DFT results

Crystal & Space group & Theory & Result \\
\hline
WCoSi & #62 & r2SCAN & second-order elastic constant C$_{11}$ 427 GPa; second-order elastic constant C$_{12}$ 225 GPa; second-order elastic constant C$_{13}$ 145 GPa; second-order elastic constant C$_{22}$ 396 GPa; second-order elastic constant C$_{23}$ 227 GPa; second-order elastic constant C$_{33}$ 455 GPa \\
Ag$_{2}$Zn$_{2}$Mo$_{3}$O$_{12}$ & #1 & r2SCAN & average Bader charge of Ag 0.74 e; average Bader charge of Zn 1.47 e; average Bader charge of Mo 2.72 e; average Bader charge of O -1.05 e \\
CaUO$_{3}$ & #51 & r²SCAN+U & U spin moment magnitude (with SOC) 1.42 Bohr magnetons \\
Ti3VIr2 & Pmmm & r2SCAN & ρ × λ (worst axis) 25.5 ×10⁻¹⁶ Ω m² \\
MgNi4Sn6 & I-42m & r2SCAN & average volume per atom 19.1 Å3/atom \\
Mn$_{2}$TiF$_{8}$ & #12 & r²SCAN+U & calculated volume deformation potential of the minimum direct band gap 2.66 eV; log-log slope of magnetic moment versus volume 0.03; K 56.7 GPa \\
TiNb$_{3}$V$_{8}$ & #156 & r2SCAN & imaginary part of the interband dielectric function at 3 eV 20; imaginary part of the interband dielectric function at 5 eV 11 \\
In7Se10 & R32 & r²SCAN+rVV10 & elastic shear modulus 13.4 GPa; Young's modulus (Y) 33.3 GPa; Poisson's ratio ν 0.25; ρ 5.28 g/cm^3; K 21.3 GPa; universal anisotropy 0.25 \\
MgRuCuZn & #47 & r2SCAN & ρ × λ (worst axis) 26.1 ×10⁻¹⁶ Ω m² \\
Ag2Ga2TeSe3 & C2 & r²SCAN+rVV10 & effective mass of electrons 0.10 m₀ \\
Na3Li3CoBr8 & R-3m & r²SCAN+U+rVV10 & formation energy per atom -1.54 eV atom⁻¹ \\
MoNi4Pd & F-43m & r2SCAN & formation energy per atom -0.03 eV atom⁻¹ \\
MgZn2-type TmTc2 & - & r2SCAN & abs. cross section per particle volume (small sphere in water, 400–700 nm) 12 μm²/μm³; abs. cross section per particle volume (small sphere in water, 700–1350 nm) 3.0 μm²/μm³ \\
Tl$_{2}$Sn$_{3}$Se$_{6}$ & #12 & HSE06 & calculated band gap 0.00 eV \\
BaMg$_{6}$Al$_{2}$ & #123 & r2SCAN & second-order elastic constant C$_{11}$ 84.2 GPa; second-order elastic constant C$_{12}$ 5.4 GPa; second-order elastic constant C$_{13}$ 32.1 GPa; second-order elastic constant C$_{33}$ 44.7 GPa; second-order elastic constant C$_{44}$ 40.2 GPa; second-order elastic constant C$_{66}$ 23.8 GPa \\
Ta$_{2}$FeB$_{2}$ & #65 & r2SCAN & imaginary part of the interband dielectric function at 3 eV 16; imaginary part of the interband dielectric function at 5 eV 12 \\
Hf$_{2}$Zn & #139 & r2SCAN & real part ε$_{1}$ of the complex permittivity for 633 nm light 9.3; dielectric loss factor ε″ at 633 nm wavelength 21 \\
Y$_{2}$Au$_{4}$Ga$_{5}$ & #69 & r2SCAN & abs. cross section per particle volume (small sphere in water, 400–700 nm) 14 μm²/μm³; abs. cross section per particle volume (small sphere in water, 700–1350 nm) 3.5 μm²/μm³ \\
Ti2VAlC & P4/mmm & r2SCAN & abs. cross section per particle volume (small sphere in water, 400–700 nm) 12 μm²/μm³; abs. cross section per particle volume (small sphere in water, 700–1350 nm) 4.2 μm²/μm³ \\
MgAg5Ga6 & C2/m & r2SCAN & nearest-neighbour bond length d(Ag–Ga) 2.77 angstrom; nearest-neighbour bond length d(Mg–Ga) 2.85 angstrom \\
Ba$_{3}$Cu$_{2}$Zn$_{4}$ & #187 & r2SCAN & ρ × λ (worst axis) 33.8 ×10⁻¹⁶ Ω m² \\
Mg2NiTa2O8 & C2/c & r²SCAN+U & Ni spin moment magnitude (with SOC) 1.71 Bohr magnetons; total spin moment M$_{spin}$ with spin–orbit coupling (SOC) 2.00 μB per formula unit \\
Y$_{3}$Mg$_{2}$RhPt$_{2}$Zn & #38 & r2SCAN & elastic shear modulus 32.6 GPa; Young's modulus (Y) 87.6 GPa; Poisson's ratio ν 0.34; ρ 7.88 g/cm^3; K 93.7 GPa; universal anisotropy 0.49 \\
Sc4IrSb & P21/m & r2SCAN & average volume per atom 21.4 Å3/atom \\
Sr$_{3}$Rh$_{4}$Zn$_{2}$ & #12 & r2SCAN & avg. Bader vol. (Sr) 20.0 Å^3; avg. Bader vol. (Rh) 25.4 Å^3; avg. Bader vol. (Zn) 18.8 Å^3 \\
K$_{4}$MnRu$_{4}$(CO$_{3}$)$_{8}$·8H$_{2}$O & #2 & r²SCAN+U+rVV10 & effective density of states for holes at T = 300 K 9.6e+20 per cm³; spacing between the uppermost valence band and the next one of like spin 0.01 eV; splitting between the highest spin-up and highest spin-down valence states 0.25 eV \\
Mn$_{3}$Al$_{4}$Cr$_{2}$O$_{12}$ & #12 & r²SCAN+U shifted to the HSE06 gap & static refractive index n(0) 1.89; high-frequency dielectric constant 3.57; refractive index n (λ = 589 nm) 1.92; optical birefringence (λ → ∞) 0.044; optical anisotropy Δn (589 nm) 0.048; ν$_{d}$ 38 \\
C8H20AgBiI5N & P-1 & r²SCAN+rVV10 & formation energy per atom -0.24 eV atom⁻¹ \\
α-CsSO2F & Pnma & r2SCAN & hole effective mass along [001] 7.2 m₀; effective mass of holes in the b direction 8.3 m₀; hole eff. mass (a direction) 9.9 m₀ \\
Ba$_{6}$Te$_{3}$SeS$_{2}$ & #12 & r²SCAN+rVV10 & electric field gradient V$_{zz}$ at Se -1.89 ×10²¹ V/m²; η$_{Q}$(Se) 0.04; electric field gradient V$_{zz}$ at S -0.65 ×10²¹ V/m²; η$_{Q}$(S) 0.04; S quadrupolar coupling constant C$_{Q}$ (absolute value) 1.09 MHz; maximum sulfur nuclear quadrupole resonance (NQR) frequency 0.547 MHz \\
Sc$_{4}$AuZnC$_{2}$ & #187 & r2SCAN & reflectance (λ = 450 nm) 48 %; reflectance (λ = 550 nm) 50 %; reflectance (λ = 633 nm) 47 %; reflectance (λ = 650 nm) 45 % \\
C$_{4}$H$_{8}$N$_{2}$O$_{2}$ & #61 & r²SCAN+rVV10 & avg. Bader vol. (C) 6.9 Å^3; avg. Bader vol. (H) 5.1 Å^3; avg. Bader vol. (O) 17.4 Å^3; avg. Bader vol. (N) 13.2 Å^3 \\